First-principles data

HSE06 gives Na2ZrAs2 (P-3m1) a computed band gap of 0.4 eV.
PBEsol gives AgZrZn2 (P4/mmm) a resistivity times mean free path, ρλ (mean over directions) of 9.376 10⁻¹⁶ Ω m², a resistivity times mean free path, ρλ (in the basal plane) of 8.725 10⁻¹⁶ Ω m², a resistivity times mean free path, ρλ (along c) of 11.02 10⁻¹⁶ Ω m² and a Poisson's ratio (Hill average) of 0.353.
DSH gives pyrite FeS₂ (Pa3̄) (P = 15 GPa) a computed band gap of 2.2 eV.
PBEsol+DMFT gives Ca₄ZnCuO₆ (C2/m) a largest lasting moment of a d shell in the paramagnet of 0.769 μB and a largest instantaneous moment of a d shell of 0.914 μB.
r2SCAN predicts that Ca₅MgS₆ (C2/m) (remark: doubtful) has a mean electron mass of 0.43 m_e.
HSE06 gives SrPt₂Cu₃ (P6/mmm) (with the lattice vectors of SrPt₂Au₃) a computed band gap of 0.0 eV.
r2SCAN predicts that KBaSF (P4/nmm) has a hole mass (harmonic mean over directions) of 1.750 m_e.
PBEsol gives Sr₂CoZnO₂Se₂ (P3m1) (remark: not the ground state; doubtful: the cells may be in different spin or electronic states, so their differences needn't come from the stated change) a net moment of 0.4 μB/atom.
GAM predicts that Rb₂CdZnF₆ (Fm3̄m) has a longitudinal speed of sound in a polycrystal of 4.608 km/s, a transverse speed of sound in a polycrystal of 2.451 km/s and an elastic Debye temperature of 320.7 K.
WC predicts that rock-salt InP (Fm-3m) (remark: doubtful) has a density of states within about 0.4 eV of the Fermi level of 0.508 states/eV per atom.
HSE06 predicts that CsAuSe (Cmcm) has an energy of formation of -0.9 eV/atom.
Measurements on Al0.5In0.5N (alloy, wurtzite, P63mc) find an optical gap of 2.56 eV (film, sputtered on sapphire, degenerate n-type 10^20-10^21 cm-3, Burstein-Moss shifted). HSE06 predicts that InAlN2 (R3m) (+1.5% biaxial strain in the (10-10) plane) has a computed band gap of 1.7 eV.